Σ5(310) Ta boundary containing B solute by VASP (PBEsol) -> boundary energy -0.017 J/m², segregation energy of the least bound solute -3.06 eV, boundary expansion 0.351 Å
MgO: MgO with 1 C and 2 H added, and 1 Mg removed, in charge state +2, structure d99240 by our DFT code (PBEsol) -> energy from the start -0.30 eV
Th2CN (space group I41/amd), (001) face by PBE -> work function 1.89 eV
Br-exposed Si(001) with incorporated Ge at Δμ_Br = −0.115 eV by VASP (PBE) -> surface energy 0.393 J/m², clearing potential -0.938 eV, mean surface stress -0.115 N/m, distance to a phase boundary 0.78 eV
SnO grown at 550 °C (anion share 1) with Tl at a doping level of 10^18.21 cm⁻³ by VASP (PBEsol) -> log10 of the holes per cm³ 19.35, log10 of the compensating charge per cm³ 12.49, log10 of the solubility per cm³ 19.73, supersaturation -0.323 eV
LaSb2O4Cl (space group P4/mmm) by HSE06 -> calculated band gap 1.50 eV
rock salt magnesium selenide (space group Fm-3m) by r2SCAN+rVV10 -> volume 20.3 Å³ per atom
KNaMg2Cl6 (space group R3) by r2SCAN+rVV10 -> hole self-trapping energy 1.08 eV, depth of the self-trapped hole's level 3.00 eV
Rh3Ni/Rh(111) at +1% strain by our DFT code (PBE) -> d-band centre -1.83 eV, lowest exchange energy with the second layer -0.11 eV, height of OH above the scaling line -0.03 eV, overpotential of oxygen reduction 1.45 V
configuration 595554 of the (+1 F, +3 O, +1 Si, −1 Hf) defect with charge −1 in m-HfO2 by our DFT code (PBEsol) -> energy from the start 1.99 eV
LiLuO2 (space group I41/amd) by HSE06 -> calculated least direct gap 5.86 eV
caesium magnesium bromide (CsMgBr3) (space group P63/mmc) by r2SCAN+rVV10 -> calculated band gap 4.96 eV
Pt2Mo-type MoNi2 by r²SCAN -> energy of formation -0.04 eV per atom
ZrCuAs2 (space group P4/nmm) by r²SCAN -> density 7.46 g/cm³, energy above competing phases 45 meV/atom, cohesive energy 4.50 eV/atom, states at Fermi level 0.40 per eV per atom
LuAgTe2 (space group R3m) by HSE06 -> calculated least direct gap 2.39 eV
Te–Sn in 2.7 µm of silicon, doped to 2e14 cm⁻³ by VASP (PBE, full mesh) -> first level above the valence edge 0.551 eV, last level's depth under the conduction edge 0.334 eV, log10 of the dark current -17.2 A/cm²